{"formula": "MnTl₃K₃Br₈", "sg": "No. 166", "xc": "r2SCAN+U+rVV10", "sizes of spin moments (with spin-orbit coupling, Mn) [μB]": 4.60, "net spin moment (with spin-orbit coupling) [μB per formula unit]": 5.00}
{"formula": "Ga₃Hf₂", "sg": "No. 83", "xc": "DFT (r2SCAN)", "permittivity at 633 nm (ε1)": 5.8, "permittivity at 633 nm (ε2)": 22}